DFT results

According to r2SCAN+D3(BJ), Se2SnTe2Zr in #12 has a DOS near EF (about ±0.4 eV) of 0.175 states/eV per atom and a frequency of the highest optical mode at Γ in the computed cell of 244.2 cm⁻¹.
According to PBEsol, Ca3P6W2 in #139 has a DOS near EF (about ±0.4 eV) of 0.511 states/eV per atom.
At the TM level, HfZr2Co3Ni3Ga3 in Imm2 shows a DOS near EF (about ±0.4 eV) of 0.505 states/eV per atom, a spin polarization around the Fermi energy of -10.02 % and a maximum site-projected spin moment of 1.239 Bohr magnetons.
According to mBEEF, Mg3Hf4Zr2 in P-1 has a DOS near EF (about ±0.4 eV) of 0.656 states/eV per atom and a MgZr2–MgHf2 mixing energy (R-3m endmembers as reference) of 3.422 meV/atom.
At the r2SCAN+D3(BJ) level, Hf3Te2 in I4/mmm shows a DOS near EF (about ±0.4 eV) of 0.477 states/eV per atom.
According to LDA, As6Hf4PbSn in #121 (in the unit cell of Hf4PbGeAs6) has a DOS near EF (about ±0.4 eV) of 0.366 states/eV per atom.
At the optB88-vdW level, AlAuZr in #63 shows a DOS near EF (about ±0.4 eV) of 0.730 states/eV per atom.
At the r2SCAN level, BiTiZr in #139 shows a DOS near EF (about ±0.4 eV) of 1.023 states/eV per atom.
At the HISS level, C6NbTi5 in #164 (+3% uniaxial deformation along [0001], cell otherwise fixed) shows a DOS near EF (about ±0.4 eV) of 0.142 states/eV per atom, a strain-induced change in total energy of 16.79 meV/atom and a uniaxial stress σ (positive in tension) of 17.41 GPa.
According to PBEsol, B2 AlCo in #221 has a DOS near EF (about ±0.4 eV) of 0.503 states/eV per atom.
According to r2SCAN, Co6NbSn3Zr2 in #71 has a DOS near EF (about ±0.4 eV) of 0.144 states/eV per atom, a spin polarization around the Fermi energy of 94.30 % and a maximum site-projected spin moment of 1.339 Bohr magnetons.
According to SOGGA, P2VW in #164 has a DOS near EF (about ±0.4 eV) of 0.413 states/eV per atom.
At the r2SCAN level, BaNiSb2V in #119 shows a DOS near EF (about ±0.4 eV) of 0.584 states/eV per atom, a spin polarization around the Fermi energy of 24.28 % and a maximum site-projected spin moment of 2.042 Bohr magnetons.
According to PBEsol, InPd in #166 has a DOS near EF (about ±0.4 eV) of 0.350 states/eV per atom.
According to rVV10, PtS3Se5Ti3 in #156 has a DOS near EF (about ±0.4 eV) of 0.365 states/eV per atom.
At the vdW-DF level, VW3 in #225 shows a DOS near EF (about ±0.4 eV) of 0.461 states/eV per atom.
At the OFR2 level, Nb6PdPt in #200 shows a DOS near EF (about ±0.4 eV) of 1.091 states/eV per atom and a Nb3Pt–Nb3Pd mixing energy (Pm-3n endmembers as reference) of -2.335 meV/atom.
At the WC level, Ba10CaLa in #139 shows a DOS near EF (about ±0.4 eV) of 1.633 states/eV per atom.
According to LDA, Ni3Ta4 in #191 has a DOS near EF (about ±0.4 eV) of 0.906 states/eV per atom.
According to r2SCAN, Hf3Ir4Ti in #44 has a DOS near EF (about ±0.4 eV) of 0.579 states/eV per atom, a frequency of the highest optical mode at Γ in the computed cell of 242.4 cm⁻¹ and a TiIr–HfIr mixing energy (Cmmm endmembers as reference) of 20.92 meV/atom.
According to r2SCAN, Ge3Pb in #12 has a DOS near EF (about ±0.4 eV) of 0.128 states/eV per atom and a frequency of the highest optical mode at Γ in the computed cell of 269.4 cm⁻¹.
According to r2SCAN, N3RuTaV in #143 has a DOS near EF (about ±0.4 eV) of 0.529 states/eV per atom.
According to rev-vdW-DF2, CuHfO3 in #161 has a DOS near EF (about ±0.4 eV) of 0.477 states/eV per atom, a spin polarization around the Fermi energy of -45.24 % and a maximum site-projected spin moment of 0.582 Bohr magnetons.
At the PBEsol level, AgAuPt8 in #10 shows a DOS near EF (about ±0.4 eV) of 1.215 states/eV per atom, a Voigt–Reuss–Hill shear modulus of 62.17 GPa, a VRH Young's modulus of 172.4 GPa, a frequency of the highest optical mode at Γ in the computed cell of 210.0 cm⁻¹, a Pt4Ag–Pt4Au mixing energy (R-3m endmembers as reference) of -5.932 meV/atom and a Voigt-Reuss-Hill Poisson ratio ν_VRH of 0.387.
At the rMS-RPBEl level, In2Ni3Pd3Sn4 in #44 shows a DOS near EF (about ±0.4 eV) of 0.392 states/eV per atom.
At the HSE06 level, Pt6Si4Zr in #187 (in the unit cell of ZrNi6Si4) (remark: doubtful: the average over energy may be far from the value at the Fermi level itself, and can even change the other way) shows a DOS near EF (about ±0.4 eV) of 0.239 states/eV per atom.
At the AM05 level, Ba3LaO4 in #12 shows a DOS near EF (about ±0.4 eV) of 0.235 states/eV per atom.
According to HSE03, AsBa2PY2 in #74 has a DOS near EF (about ±0.4 eV) of 0.739 states/eV per atom.
At the PBEsol level, MoTaW2 in #71 shows a DOS near EF (about ±0.4 eV) of 0.434 states/eV per atom.
At the HISS level, GaNi2Pd in #123 (remark: doubtful: the cell isn't fully relaxed) shows a DOS near EF (about ±0.4 eV) of 0.279 states/eV per atom, a spin polarization around the Fermi energy of -5.30 % and a maximum site-projected spin moment of 0.985 Bohr magnetons.
At the HSE06 level, MoSe8Ta2W in #156 shows a DOS near EF (about ±0.4 eV) of 0.287 states/eV per atom.
According to HSE12s, AlPt in #129 has a DOS near EF (about ±0.4 eV) of 0.234 states/eV per atom.